initially clean TiN(100) with 8.4 F atoms added per nm², recoil ejection of F from the surface, kick along the outward normal to the F atom, which has 1 F-Ti bond to the surface and is outermost, 0.71 nm² cell at 0 K, one trajectory after a recoil of 6.553 eV; r2SCAN molecular dynamics; peak retarding force on the recoiling fluorine atom 3.90 eV/Å; upward displacement of the F atom at maximum force 0.53 Å; ejection angle from the surface normal as the F clears the surface 3 degrees; E∥ of F as it clears the surface 0.00 eV; instantaneous kinetic energy of the substrate atoms as the F breaks clear 0.12 eV; max atomic displacement (slab atoms, at the time of F escape) 0.18 Å
reaction Co(iPr-amd)2(g) + Al(CH3)3(g) → CoAl(s) + 2 CH3CN(g) + 13/2 C2H4(g) + 2 HCN(g) + 9/2 H2(g), iPr-amd: N,N'-diisopropylacetamidinate; r2SCAN+rVV10//rev-vdW-DF2 (remark: this method missed its lab check, putting depositions too far uphill); electronic energy of reaction 12.02 eV; reaction free energy at 200 °C with each gas at 1 bar 1.31 eV; reaction free energy at 300 °C with each gas at 1 bar -0.57 eV; reaction free energy at 400 °C with each gas at 1 bar -2.45 eV